First-principles data

formula & space group & case & functional & remark & result \\
\hline
spinel ZnRh2O4 & - & +2% biaxial strain in the (001) plane, other dimensions held & PBE & - & energy relative to the unstrained cell 9.869 meV/atom; mean in-plane stress, positive in tension 7.038 GPa \\
PbGeSSe & R3m & on the lattice of PbSnSSe & HSE06 & - & calculated band gap 0.98 eV \\
Pb3Cd3STe5 & Pmmm, orthorhombic & - & r2SCAN & - & density 7.444 g/cm³; mean distance to the nearest neighbour 3.050 Å; lattice constant a 4.424 Å; lattice constant b 6.158 Å; lattice constant c 13.34 Å; mean distance from the Cd site to its 6 nearest neighbours 3.121 Å \\
BaCrNO5 & Cm, monoclinic & - & PBE+U & - & lattice constant a 5.609 Å; lattice constant b 15.83 Å; lattice constant c 5.971 Å; β of the conventional cell 92.90 ° \\
cubic BAs & F-43m & - & PET-MAD-S 1.6 (machine-learned potential) & - & formation energy -0.10 eV/atom \\
Cu2ZnSnS3Se & C2, monoclinic & - & r2SCAN & - & density 4.901 g/cm³; mean distance to the nearest neighbour 2.333 Å; lattice constant a 7.741 Å; lattice constant b 10.96 Å; lattice constant c 7.767 Å; β of the conventional cell 90.05 ° \\
In4TeSe2S & P3m1 & - & PET-OMat-S+D3(BJ) (machine-learned potential) & without LO-TO splitting & highest zone-center phonon frequency 243 cm-1 \\
CrPtO2 & C2/m, monoclinic & +2% biaxial strain in the (010) plane, other dimensions held & PBEsol & - & mean distance to the nearest neighbour 1.992 Å; shortest distance from O to its first shell of neighbours 1.974 Å; longest distance from O to its first shell of neighbours 2.044 Å \\